| crystal | symmetry | system | method | result |
|---|---|---|---|---|
| Be35IrO36 | P3m1 | - | DFT-r2SCAN | magnetic moment 0.0 Bohr magnetons per atom |
| BaAg5 | P6/mmm | - | DFT-r2SCAN | mean E_vac for a set of vacancies 0.65 eV |
| Hf3C2N | P-3m1 | neutral N vacancy | r²SCAN with the RPA's correction | RPA-corrected vacancy formation energy of the most electronegative element 3.43 eV |
| AgTe5(021) surface | Cmcm | - | r²SCAN+rVV10 | surface energy γ 0.4 J/m^2 |
| ScIn3S6 | R-3 | - | r²SCAN+rVV10 | calculated band gap 1.7 eV |
| HgZnS2 | I-42d | - | DFT-r2SCAN | B_0 68 GPa |
| GaAl3As4 | P-43m | - | r²SCAN for the defects, against the other code's G0W0 band edges | p-type pinning level above the G0W0 valence band edge 0.13 eV; depth of the n-type pinning level below the G₀W₀ quasiparticle CBM -0.66 eV |
| MoRu3 | P63/mmc | dilute Ni solute | DFT-r2SCAN | E_sol(Ni) -0.08 eV; heat of solution of nickel at its solubility limit -0.01 eV; Ni solute misfit volume ΔV -2.7 Å³ |